Simulation summary

Calculations on a Si atom (bonded to 4 O at 1.61 to 1.64 Å; 5.5 Å into the amorphous SiO2 from the interface) in a stack of SiO2 on (111) silicon (model 2) with PBEsol ΔSCF on HSE06 geometries (remark: atoms' shifts narrowly missed their lab check; one small model of the interface; the frozen core made Si's shifts 12% too large in test molecules; includes this model's interface dipole) yield a silicon 2p binding energy minus its average over the interior of the Si layer of 3.90 eV, a Si 2p binding-energy shift in the initial-state approximation, referenced to the mean line inside the silicon of 1.55 eV and a final-state screening component of the Si 2p XPS shift from the mean line in the bulk-like region of the Si of 2.35 eV.